strontium carbide (SrC2) (I4/mmm), lattice fixed to that of CaC2; GLLB-SC; computed minimum direct band gap 3.540 eV
TaV2N3 (P-6m2); PBEsol; formation enthalpy -1.3 eV atom⁻¹
Ge5Si (P3m1), biaxially strained by +0.75% in the (11-20) plane; PBEsol; computed electronic band gap 0.2 eV
GeSi3 (P3m1), biaxially strained by -3% in the (0001) plane; PBE; computed electronic band gap 0.2 eV
indium gallium aluminum phosphide (InGaAlP3) (P3m1), [0001] axis strained uniaxially by +2.4%; LDA; conduction-band effective mass 0.11 m_e
In2AlPAs2 (I-4m2); PBEsol (remark: doubtful); εs 15
HfSiC2 (P-4m2); LAK (remark: doubtful: the gap is so narrow that the bands may be inverted); harmonic mean of the directional hole effective masses 0.806 m_e
Li4SeS (P4/mmm); PBEsol; maximum phonon frequency at Γ (simulation cell) 494.6 1/cm; ΔH_mix relative to Li2S (Fm-3m) and Li2Se (Fm-3m) 6.413 meV atom⁻¹